DFT results

Formula & Case & Theory & Remark & ¹⁷O C_Q [MHz] \\
\hline
amorphous InGaZnO4 of low density (5.53 g/cm³) & O atom (bonded to 1 Ga and 3 Zn; 4.00 Å from the defect) at interstitial H (charge +1; as a hydroxyl; nearest metals Zn at 2.4 Å, Zn at 2.4 Å, Zn at 2.4 Å, Ga at 2.4 Å and In at 2.7 Å) & LAK on r2SCAN geometries & such values missed their lab check; a learned potential made the glass & 3.84 \\